Formula; Symmetry; Case; Functional; Result
LiScTeSe(11-20) surface; P3m1; -; r2SCAN+rVV10; specific surface energy 0.6 J m⁻²
CdAlSbTe; R3m; -; derived from a search for surface states (r2SCAN); semilocal E_g(surface)/E_g(bulk) 100 %
ThCr2B6; Immm; -; r2SCAN meta-GGA; "volumetric mass density 7.84 g cm⁻³; decomposition energy (negative if stable) -4 meV/atom; cohesive energy 6.12 eV atom⁻¹; density of states at the Fermi level 0.29 per eV per atom"
Pb2HfF8; C2/m; -; r2SCAN+rVV10; "volumetric mass density 6.78 g cm⁻³; decomposition energy (negative if stable) 63 meV/atom; cohesive energy 5.08 eV atom⁻¹"
CuBC4N4(110) surface; P-43m; -; r2SCAN+rVV10; specific surface energy 0.4 J m⁻²
SrAg2SnS4; I222; -; an optimally tuned hybrid with spin-orbit coupling; calculated E_gap 1.5 eV
SrPd; Cmcm; -; r2SCAN meta-GGA; formation energy -0.6 eV atom⁻¹
Ca3SnSe4; Pmmm; (102) surface; r2SCAN+rVV10; ionization potential (IP) 3.9 eV
VCrSi4; P2; -; r2SCAN meta-GGA; net spin moment 0.2 μB/atom
Sc2Pd3Sn; P-3m1; -; r2SCAN meta-GGA; "volumetric mass density 8.29 g cm⁻³; decomposition energy (negative if stable) 10 meV/atom; cohesive energy 4.83 eV atom⁻¹; density of states at the Fermi level 0.48 per eV per atom"
NaAg3O2; Ibam; -; HSE06 hybrid DFT; calculated smallest direct gap 1.78 eV
K4ThO4; P-421c; -; r2SCAN+rVV10; mean atomic volume 20 A^3/atom